Calculated properties

CsBaSbBr6 (space group P312) was studied in DFT (LDA) (remark: doubtful: it relaxed to a cell whose proportions differ from the given one's by over 8%), where its mean electronic dielectric constant ε∞ equals 3.558, its long-wavelength index of refraction (isotropic average) equals 1.886 and its extraordinary minus ordinary refractive index equals -0.069.
ordered AuAlS0.5Se1.5 (space group C2) was studied in DFT (r2SCAN), where its mean electronic dielectric constant ε∞ equals 6.708 and its long-wavelength index of refraction (isotropic average) equals 2.590.